r²SCAN predicts that a (100)-oriented HgBeGe2As4 surface (I-4) has a surface energy σ of 0.5 J/m2.